Calculated properties

TiHfCP (space group P3m1, trigonal) by r2SCAN -> formation energy per atom -0.95 eV per atom